Crystal	Space group	Case	Method	Remark	Result	measured
B2 CoAl	Pm-3m	-	DFT (PBEsol)	-	D(E) averaged from about 0.2 eV below to about 0.2 eV above E$_F$ 0.406 states/eV per atom; Voigt–Reuss–Hill shear modulus 118.9 GPa; polycrystalline Young's modulus (Hill) 296.3 GPa; elastic constant C$_{11}$ 303.9 GPa; elastic constant C$_{12}$ 139.6 GPa; elastic constant C$_{44}$ 152.4 GPa	Young's modulus 294 GPa (B2)
BiGa$_2$N$_3$	Cm, monoclinic	-	PET-MAD-S 1.6 (machine-learned potential)	-	heat of formation 0.0 eV/atom	-
Al$_2$O$_5$Zr	Cmcm, orthorhombic	-	r2SCAN meta-GGA	-	maximum distance from Zr to its first-shell neighbors 2.275 Å	-
Mn$_2$SeTe	P$\bar{6}$m2, hexagonal	(0001) biaxial strain, ε = -0.8%	DFT (PBE)	-	total magnetic moment per atom 0.0 μB per atom	-
O$_6$Pb$_2$SnTi	I4mm, tetragonal	-	revPBE	-	electron effective mass m* 0.83 m_0	-
Hf$_2$S$_8$TiZr	P$\bar{4}$2m, tetragonal	-	DFT-LDA	-	volume per atom 19 Å³/atom	-
GeSi2O6	C222	+3% biaxial strain in the (001) plane	PW91	doubtful	harmonic mean of the directional hole effective masses 2.826 m_0	-
C$_2$HfW	R$\bar{3}$m, rhombohedral	(11$\bar{2}$0) biaxial strain, ε = +1.2%	DFT (PBE)	-	calculated VBM–CBM gap 0.0 eV	-